First-principles data

| compound | case | theory | remark | q for E_VBM ≤ EF ≤ E_CBM in a-Si3N4 [e] |
|---|---|---|---|---|
| a Si dangling bond (backed by two N and one O) with B in place of the Si near the interface of SiO2 on Si3N4 | 0.7 Å into the amorphous Si3N4 from interface 2 | HISS | one site in one model; shallow levels aren't counted | 0.00 |